Simulation summary

According to r2SCAN, Cu4MnSe4 (space group I-42m) has a ΔH$_f$ of -0.35 eV atom⁻¹.
At the evGW0 from r²SCAN level, BaSrYNbO$_6$ (space group F$\bar{4}$3m) shows an evGW0 direct band gap of 5.26 eV.
According to r2SCAN, Zr$_2$N$_2$Se (space group P6$_3$/mmc) has a calculated electronic band gap of 0.67 eV.
At the r2SCAN level, MoSi2-type Ti$_2$Zn shows a crystal density of 5.54 g/cm³, an energy relative to the most stable decomposition products of -4 meV atom⁻¹, an E$_{coh}$ of 3.78 eV atom⁻¹ and a N(E$_F$) of 0.90 per eV per atom.
According to r²SCAN+rVV10, HgGeTe (space group Pnma) has a volume per atom of 30.2 Å^3/atom.
According to HSE06, Cs$_2$NaAl$_3$F$_{12}$ (space group R$\bar{3}$m) has a calculated smallest direct gap of 9.48 eV.
According to r2SCAN, the (111) surface of Ba2MgMoO6 (space group Fm-3m) has a surface energy σ of 1.22 J/m2.
At the r2SCAN level, Fe2CoB2 (space group P4/mbm) shows a μ_0M (r2SCAN) of 1.67 T.